{"formula": "TlCdI2Cl", "sg": "#38", "xc": "r2SCAN", "D_calc [g/cc]": 5.54, "energy relative to competing phases [meV atom⁻¹]": 48, "cohesive energy per atom [eV atom⁻¹]": 2.29}
{"formula": "Ti4MoCu", "sg": "#123", "xc": "r2SCAN", "D_calc [g/cc]": 6.18, "energy relative to competing phases [meV atom⁻¹]": 81, "cohesive energy per atom [eV atom⁻¹]": 4.73, "DOS at E_F [per eV per atom]": 1.29}
{"formula": "bismuth manganese oxynitrate", "sg": "#149", "xc": "r2SCAN+U+rVV10", "D_calc [g/cc]": 6.58, "energy relative to competing phases [meV atom⁻¹]": -17}
{"formula": "Tm3Lu3PtBi2", "sg": "#189", "xc": "r2SCAN", "D_calc [g/cc]": 11.44, "DOS at E_F [per eV per atom]": 0.603}
{"formula": "CrBeB", "sg": "Cmcm", "xc": "PBE", "D_calc [g/cc]": 4.65, "energy relative to competing phases [meV atom⁻¹]": 60, "cohesive energy per atom [eV atom⁻¹]": 5.00, "DOS at E_F [per eV per atom]": 0.59}
{"formula": "ordered Ba0.5Sr0.5HgO2", "sg": "#164", "xc": "r2SCAN+rVV10", "D_calc [g/cc]": 6.65, "energy relative to competing phases [meV atom⁻¹]": 13, "cohesive energy per atom [eV atom⁻¹]": 3.95}
{"formula": "Sr2(SO4)2·H2O", "sg": "#152", "xc": "r2SCAN+rVV10", "D_calc [g/cc]": 3.31, "energy relative to competing phases [meV atom⁻¹]": 24, "cohesive energy per atom [eV atom⁻¹]": 4.87}
{"formula": "MnN", "sg": "F-43m", "xc": "r2SCAN", "D_calc [g/cc]": 5.22, "cohesive energy per atom [eV atom⁻¹]": 4.45, "DOS at E_F [per eV per atom]": 0.695}
{"formula": "MnICl", "sg": "#164", "xc": "r2SCAN+U", "D_calc [g/cc]": 4.01, "energy relative to competing phases [meV atom⁻¹]": 44}
{"formula": "MnCrO3", "sg": "#33", "xc": "r2SCAN+U", "D_calc [g/cc]": 5.30}
{"formula": "Ac2Cu2O5", "sg": "P42/mmc", "xc": "r2SCAN", "D_calc [g/cc]": 8.97, "energy relative to competing phases [meV atom⁻¹]": 14, "cohesive energy per atom [eV atom⁻¹]": 5.56}
{"formula": "Li2YTl", "sg": "Fm-3m", "xc": "r2SCAN", "D_calc [g/cc]": 6.44, "energy relative to competing phases [meV atom⁻¹]": -7, "cohesive energy per atom [eV atom⁻¹]": 2.66, "DOS at E_F [per eV per atom]": 0.20}